Calculated properties

Calculations on a Zn atom (bonded to 4 O; 3.76 Å from the defect) at interstitial H (charge -1; as a hydroxyl; nearest metals Ga at 2.5 Å, In at 2.7 Å, Ga at 2.8 Å, In at 3.0 Å and Zn at 3.1 Å) in amorphous In-Ga-Zn-O (In:Ga:Zn = 1:1:2) with r2SCAN (remark: such values missed their lab check; a learned potential made the glass; the structure isn't a minimum in HSE06; metals trap two of the electrons, and in HSE06 such forms are almost never as stable as charge +1; includes a lasting rearrangement of the glass) yield a C_Q(⁶⁷Zn) of 17.3 MHz and an EFG asymmetry parameter η of 0.42. Calculations on a Zn atom (bonded to 5 O; 2.94 Å from the defect) at interstitial H (charge -1; as H on metal; nearest metals Ga at 1.6 Å, Zn at 3.0 Å, In at 3.0 Å, Zn at 3.1 Å and Ga at 3.2 Å) in amorphous InGaZnO4 generated with a cooling rate of 270 K/ps with r2SCAN (remark: such values missed their lab check; a learned potential made the glass; usually not the lowest form at this charge; includes a lasting rearrangement of the glass) yield a C_Q(⁶⁷Zn) of -24.6 MHz and an EFG asymmetry parameter η of 0.32.